DFT results

Within r²SCAN with HSE06 band edges, a Sn dopant on a S site (Sn(S)) in zinc-blende cadmium monosulfide (remark: an unsure finite-size correction) is found to have a (+4/+1) CTL above the VBM of 0.78 eV and a (+4/+1) CTL below the CBM of 1.33 eV.
Within r²SCAN+rVV10, monoclinic Hf0.5Zr0.5O2 (P21/c) alloyed with La and W at 12.5% and 6.25% of the metal sites, respectively (relaxed lattice parameters and positions (zero stress), one Hf13Zr13La4W2O64 SQS, no configurational averaging) (remark: the monoclinic phase is strongly distorted) is found to have an ECN of La of 6.8, a mean bond length around La of 2.399 Å, an ECN of Hf of 6.1, a mean bond length around Hf of 2.106 Å, an ECN of Zr of 6.1 and a mean bond length around Zr of 2.129 Å.
Within r²SCAN+rVV10, the reaction O-[C4H12NSi]* + HfCl4 → O-HfCl3* + [C4H12NSi]Cl at a full inhibitor layer of bis(dimethylamino)dimethylsilane (bound by SiMe2(NMe2)2 + H* → SiC4H12N* + C2H7N; 3.1 per nm²) on amorphous Ta2O5 with 4.7 OH per nm² (1.27 nm² cell) (remark: one patch of a glass that a learned potential made; the slab has a lower form) is found to have a Bader charge of the reacting O atom at the transition state of -1.41 e, a Bader charge of the reacting Si atom at the transition state of 2.99 e, a Bader charge of the reacting Hf atom at the transition state of 2.51 e and a Bader charge of the reacting Cl atom at the transition state of -0.74 e.
Ge- and Ti-codoped o-Hf0.5Zr0.5O2 (Pca2₁), Ge at 6.25% and Ti at 6.25% of the cation sublattice (relaxed lattice parameters and positions (zero stress), one Hf14Zr14Ge2Ti2O64 SQS, no configurational averaging) was studied in HSE06 (remark: not checked against measurements; the polar phase is strongly distorted), where its a equals 5.340 Å, its lattice constant b equals 4.997 Å and its unit-cell edge c equals 5.062 Å.
An O atom (bonded to 2 In and 1 Ga; 3.00 Å from the defect) at an O vacancy holding one H (charge +1; as H on metal; the missing O was bonded to 2 In and 2 Ga; nearest metals In at 2.2 Å, Ga at 2.4 Å, Ga at 2.4 Å, In at 2.8 Å and Ga at 3.4 Å) in In-Ga-O in the amorphous phase (In:Ga at. ratio 1:1) was studied in r2SCAN (remark: not checked against measurements; a learned potential made the glass; without the cell's charged background, about 0.2 eV higher per unit of positive charge; with the core hole its sign may differ), where its O 1s BE shift (initial state only) vs. mean O BE of the defect-free film equals -0.27 eV and its ΔE_B(O 1s, initial state) with respect to the same site in the defect-free cell equals 0.18 eV.
Within scalar-relativistic r²SCAN, an isolated neutral Co–Re atom pair (lowest-lying state found, classical elastic scattering, repulsive part of the interaction, Re initially at rest, vs. Co lab kinetic energy) (remark: not checked against measurements) is found to have an elastic stopping cross section at 132 eV of 189 eV Å², an elastic stopping cross section at 395 eV of 379 eV Å², an elastic stopping cross section at 1316 eV of 747 eV Å² and an elastic stopping cross section at 3949 eV of 1260 eV Å².
A surface W atom (bonded to 10 W, and to C and Mo of the adsorbate; level with the adsorbate-free surface's top heavy atom; one of 3 alike) beside reacted Mo(CO)6 (split into C5MoO5 (on W) and CO (on W)) on adsorbate-free W (110) facet (surface concentration Γ = 0.88 nm⁻²) was studied in r²SCAN on r²SCAN+rVV10 geometries (remark: other products may be lower), where its initial-state Bader charge of W (no core hole) equals 0.20 e and its W Bader charge (core-hole state, incl. hole charge) equals -0.41 e.
RhCl(CO)2 + CH3CH(CH3)OH → Rh(CH3CH(CH3)O)(CO)2 + HCl (protonolysis, gas phase) was studied in transition-state theory with Eckart tunneling on CCSD(T)//ωB97X-D3(BJ) (remark: the same calculation in ωB97M-V missed its lab check on rates; its basis overbinds saddles with such heavy atoms, so the barrier is probably too low), where its base-10 logarithm of the limiting high-pressure rate constant k_∞ in cm³ molecule⁻¹ s⁻¹ at 100 °C equals -19.1, its base-10 logarithm of the limiting high-pressure rate constant k_∞ in cm³ molecule⁻¹ s⁻¹ at 200 °C equals -18.5, its base-10 logarithm of the limiting high-pressure rate constant k_∞ in cm³ molecule⁻¹ s⁻¹ at 300 °C equals -18.0 and its base-10 logarithm of the limiting high-pressure rate constant k_∞ in cm³ molecule⁻¹ s⁻¹ at 400 °C equals -17.7.
the gas-phase dissociative electron attachment e⁻ + GaFCl2 → GaCl2⁻ + F was studied in ωB97M-V//ωB97X-D3(BJ) (remark: not checked against measurements), where its thermodynamic energy threshold E_thr at 0 K equals 2.03 eV.
cubic nickel monoaluminide (NiAl) (space group Pm-3m) (pure shear stress on the (112) plane in the [-1-11] direction) was studied in r2SCAN, where its shortest Ni–Ni bond length at peak stress among bonds present in the unstrained crystal equals 2.59 Å, its d_max(Ni–Ni) at peak stress over the neighbour pairs of the undeformed lattice equals 3.56 Å, its shortest Al–Al bond length at peak stress among bonds present in the unstrained crystal equals 2.59 Å, its d_max(Al–Al) at peak stress over the neighbour pairs of the undeformed lattice equals 3.56 Å, its d_min(Ni–Al) at peak stress (neighbor pairs of the unstrained lattice) equals 2.48 Å and its length of the longest original Ni–Al bond at the stress maximum equals 2.63 Å.
Within B2GP-PLYP-D3(BJ)//ωB97X-D3(BJ), the vapor-phase elimination of atomic H from InH3(PH3) to give InH2(PH3) (remark: not checked against measurements) is found to have a dissociation energy at 0 K of 3.02 eV.
a free-standing (100) slab of antipolar orthorhombic (Pbca) ZrO2 with 6 cation layers (orientation given for a 10.1 × 5.3 × 5.1 Å bulk cell, each surface carrying 2 adsorbed NH3 per 27 Å²) was studied in r²SCAN+rVV10 (remark: not checked against measurements), where its Δd_1,2/d_bulk (cation layers counted from the surface, average of both surfaces) equals -1.4 %, its Δd_2,3/d_bulk (cation layers counted from the surface, average of both surfaces) equals 0.1 % and its Δd_3,4/d_bulk (cation layers counted from the surface, average of both surfaces) equals -0.1 %.
An O atom (bonded to 3 In; 3.95 Å from the defect) at interstitial H (charge -1; as a hydroxyl; nearest metals In at 2.4 Å, In at 2.5 Å, In at 2.6 Å, Ga at 2.8 Å and In at 3.1 Å) in In-Ga-O in the amorphous phase (In:Ga at. ratio 2:1) was studied in r2SCAN (remark: not checked against measurements; a learned potential made the glass; the structure isn't a minimum in HSE06; it may ionize in a larger cell; metals trap two of the electrons, and in HSE06 such forms are almost never as stable as charge +1; without the cell's charged background, about 0.2 eV higher per unit of positive charge; with the core hole its sign may differ), where its O 1s BE shift (initial state only) vs. mean O BE of the defect-free film equals -0.60 eV and its ΔE_B(O 1s, initial state) with respect to the same site in the defect-free cell equals -0.03 eV.
Within HSE06, wurtzite Al0.67Sc0.33N alloyed with Mg and Si at 4.17% and 4.17% of the cation sites, respectively (relaxed lattice parameters and positions (zero stress), one Al28Sc16Si2Mg2N48 SQS, no configurational averaging) is found to have a v_L along c at constant D of 8.76 km/s.
A Cu dopant on a Ga site (Cu(Ga)) in beta-gallium sesquioxide (space group C2/m) (Ga site in a shell of 6 O, mean radius 2.00 Å, charge states 0 and -1 with net moments of 2 μB and 1 μB respectively) was studied in HSE06 (remark: such energies were too low in their lab check), where its E_em for electron capture at q = 0 (vertical, if radiative) equals 1.14 eV and its vertical absorption energy for exciting an electron from the defect at charge -1 to the conduction band equals 3.09 eV.
Within PBEsol ΔSCF on r²SCAN geometries, a vacancy of O next to a vacancy of Si in Si2N2O (space group Cmc21) (charge -2, atom: N with 2 Si at 1.62 Å, 1.9 Å from the defect) (remark: such values missed their lab check) is found to have a N 1s XPS chemical shift relative to the defect-free host of -4.00 eV.
The reaction P-O + NH3 → P-NH2 + H-O of one molecule with one P-O bond in glassy phosphosilicate network of composition Si32P4O74 with 0.125 P atoms per Si (P–O scission at a site chosen as representative, 1.56 Å bond, target P bound to 4 O, leaving-group O shared by 1 P and 1 Si with a bridging angle of 143°) was studied in PBE0-D3(BJ) on r²SCAN+rVV10 geometries (remark: the glass is a bond-switching model; the highest of 2 saddles; the H passes by way of another atom; a higher saddle may lie on the way), where its calculated E_LUMO − E_HOMO at Γ for the TS cell equals 6.62 eV.
the reaction SiH4* → SiH3* + H* on Ni/Si-terminated NiSi(111) precovered with 1.9 (Cp) per nm² (periodic surface cell of 1.54 square nanometres) was studied in rev-vdW-DF2 (remark: not checked against measurements), where its energy of reaction with all species adsorbed separately equals -1.22 eV.
Within ωB97M-V//ωB97X-D3(BJ), the gas-phase dissociative electron attachment e⁻ + InBr3(NHMe2) → InBr2(NHMe2) + Br⁻ (remark: not checked against measurements) is found to have a thermodynamic energy threshold E_thr at 0 K of 0.25 eV.
A Mg dopant on an Al site (Mg(Al)) in monoclinic ordered Sc0.125Al0.875N (space group Cm) (chemically ordered alloy, 2a site, 4 N neighbors, mean bond length 1.91 Å) was studied in r²SCAN with HSE06 band edges (remark: a further charge may be stable; this method missed its lab check), where its maximum stable charge state, q_max equals 0.00 e and its minimum stable charge state equals -1 e.
the gas-phase ion-pair formation e⁻ + BH(OMe)2 → BH(OMe)⁺ + OCH3⁻ + e⁻ was studied in CCSD(T)//ωB97X-D3(BJ) (remark: not checked against measurements), where its thermodynamic energy threshold E_thr at 0 K equals 10.64 eV.
Within transition-state theory on ωB97M-V//r²SCAN+rVV10, the reaction O-H* + HfCl4 → O-HfCl3* + HCl at a full inhibitor layer of dichlorodimethylsilane (bound by SiMe2Cl2 + H* → SiC2H6Cl* + HCl; 2.8 per nm²) on a-SiO2 (4.1 OH/nm²) (supercell area 1.45 nm², p_gas = 10 Pa) (remark: not checked against measurements; one patch of a glass that a learned potential made; the slab has a lower form; with estimated vibrations) is found to have a lg(r_net / s⁻¹) per site, competing pathways excluded, T = 150 °C of -2.1, a lg(r_net / s⁻¹) per site, competing pathways excluded, T = 250 °C of -1.8 and a lg(r_net / s⁻¹) per site, competing pathways excluded, T = 350 °C of -1.7.
Within LAK on r²SCAN geometries, a Ga atom (with a share of the trapped electrons; neighbours O at 1.88, 2.01 and 2.04 Å; nearest metal Ga at 2.52 Å; 1.55 Å from the defect) at an O vacancy (charge 0; the missing O was bonded to 3 Ga; nearest metals Ga at 1.5 Å, Ga at 1.7 Å, Ga at 2.6 Å, Ga at 3.4 Å and Zn at 3.4 Å) in amorphous In-Ga-Zn oxide (In:Ga:Zn = 1:2:1) (remark: such values missed their lab check; a learned potential made the glass) is found to have a quadrupole interaction constant C_Q of the ⁷¹Ga nucleus of 25.2 MHz and a quadrupole asymmetry parameter η of 0.79.
gaseous GaHI (name: hydridoiodogallium) was studied in binary-encounter-Bethe (BEB) theory on Hartree-Fock orbitals with an ωB97M-V threshold (remark: not checked against measurements), where its electron-impact ionisation rate coefficient for Maxwellian electrons at kT = 2 eV equals 6.1e-16 m³/s, its electron-impact ionisation rate coefficient for Maxwellian electrons at kT = 3 eV equals 4e-15 m³/s, its electron-impact ionisation rate coefficient for Maxwellian electrons at kT = 5 eV equals 2.1e-14 m³/s and its electron-impact ionisation rate coefficient for Maxwellian electrons at kT = 10 eV equals 8.5e-14 m³/s.